First-principles data

- the reaction CH3C(CH2)OH* → CH3C(CH)OH* + H* on Pt(111): r2SCAN+rVV10//rev-vdW-DF2 (remark: not checked against measurements) surface reaction energy ΔE, each adsorbate in its own cell -0.16 eV
- Co(Me-amd)2 adsorbed on Co/Si-terminated CoSi(100) precovered with 5.1 CH3 per nm², 1.56 nm² cell, Me-amd: N,N'-dimethylacetamidinate: rev-vdW-DF2 (remark: this method missed its lab check on clean surfaces) adsorption energy E_ads (negative = bound) -3.06 eV, change in adsorption energy relative to the clean surface (positive = weaker binding) 1.80 eV
- amorphous InGaO_x (In/Ga = 1/1), Ga atom (bonded to 4 O; 3.11 Å from the defect) at an O vacancy with one H 2.5 Å away (charge -1; as H on metal; the missing O was bonded to 3 In; the metals nearest to the vacant site are In at 1.6 Å, In at 1.9 Å, In at 2.2 Å, Ga at 3.2 Å and In at 3.5 Å): LAK on r2SCAN geometries (remark: such values missed their lab check; a learned potential made the glass; metals trap two of the electrons, and in HSE06 such forms are almost never as stable as charge +1) ⁷¹Ga QCC (C_Q) 14.7 MHz
- F-43m 3C-SiC with Be impurities filling 3.12% of the Si sites (N_Be = 1.5×10²¹ cm⁻³), regular array of uncharged dopant atoms, r2SCAN-optimized cell of the undoped host, site point group 3m: r2SCAN meta-GGA (remark: not checked against measurements; another form is close in energy, and other methods may prefer it) average relative lattice constant change expected on relaxing the supercell -0.016 %, doping-induced linear strain coefficient β (ε = βN) -0.11 Å³, calculated bandgap variation arising from impurity-induced lattice strain alone 0.000 eV
- monoclinic ZrO2 (P21/c), vanadium (V, which isn't a vacancy) on Zr's site, net spin 2 μB at charge -1 and 3 μB at charge -2: r2SCAN meta-GGA (remark: this method missed its lab check) (-/2-) defect level above the top of the valence band 3.80 eV, (-/2-) defect level below the bottom of the conduction band 0.35 eV
- adsorbate-free monoclinic HfO2(-111) surface, ordered monolayer of the carboxylic acid C7HF5O2 (R-COOH → RCOO* + H*, R = pentafluorophenyl, H* on a surface anion): rev-vdW-DF2 (remark: not checked against measurements; a small difference, which magnifies errors) incremental reaction energy per added molecule (2.29 → 3.44 nm⁻², negative if exothermic) -2.6 eV
- c-In2O3, Bi-for-In substitution, charge +1, spin 1/2, on the In site with 6 O at a mean 2.19 Å, about C2 symmetry, nucleus: O with 3 In at 2.17 to 2.26 Å and 1 Bi at 2.23 Å, 2.23 Å from the atom with the most spin, mean of 2 alike: PBEsol on HSE06 geometries (remark: the sign means little, as η is near 1) e²qQ/h for ¹⁷O -2.39 MHz
- amorphous InZnO_x (In/Zn = 1/5), O atom (of a hydroxyl; neighbours Zn at 1.97 Å (which has 4 O), Zn at 2.01 Å (4 O), Zn at 2.06 Å (4 O); H at 1.006 Å; 1.01 Å from the defect) at interstitial H (charge +1; as a hydroxyl; nearest metals Zn at 2.2 Å, Zn at 2.3 Å, Zn at 2.4 Å, Zn at 2.5 Å and Zn at 2.6 Å): LAK with a full core hole on r2SCAN geometries (remark: such values missed their lab check; a learned potential made the glass) change in oxygen K-edge X-ray absorption onset energy from that of the same atom without the defect 2.06 eV, O K-edge absorption centroid shift relative to the same atom without the defect 1.04 eV